Computed values

With r2SCAN, we obtain for B1-phase AlN with Be occupying 25% and Si occupying 25% of cation sites (fully relaxed, single Al24Be12Si12N48 SQS) (remark: the same calculation in r2SCAN+rVV10 missed its lab check) an energy relative to the wurtzite phase of 585.6 meV per formula unit.
Calculations on Si2H6(ads) → SiH3SiH2(ads) + H(ads) on WSi2(112) (tetragonal, Si termination, Cl precoverage 8.0 nm⁻²) (supercell area of 1.24 nm²) with rev-vdW-DF2 (remark: the layer has a lower arrangement that the search missed; the saddle has no imaginary mode on a rigid slab; the surface itself rearranges; may include a further rebuilding of the surface) yield a Si-H distance in the transition state (breaking bond) of 1.80 Å, a net Bader charge on the adsorbate in the transition state of -0.01 e and a zero-point correction to the forward barrier of -0.01 eV.
With transition-state theory on r2SCAN+rVV10, we obtain for the reaction O-H* + SnI4 → O-SnI3* + HI (first ligand exchange) on α-cristobalite SiO2(101) with 4.9 single silanols per nm² (1.63 nm² cell) (remark: this method missed its lab check on barriers) a log10 of the rate constant of crossing the barrier in s⁻¹ (from the adsorbed state, 300 °C) of 2.2 and a log10 of the rate constant of crossing the barrier in s⁻¹ (from the adsorbed state, 400 °C) of 3.5.
With r2SCAN on r2SCAN+rVV10 geometries, we obtain for the adsorbed product of the step O-SnMe(NMe2)2* + H2O → O-SnMe(NMe2)(OH)* + HNMe2 (earlier: SnMe(NMe2)3 binds at O-H and loses NMe2 as HNMe2) on hydroxylated wurtzite ZnO(0001) with a bridging OH density of 5.6 × 10¹⁴ cm⁻² (areal coverage of 0.92 per square nanometer) (remark: the slab has an unscreened polarization field; the product may have lower forms) a shift of the vacuum level by the adsorbate (relative to the adsorbate-free surface) of 0.79 eV.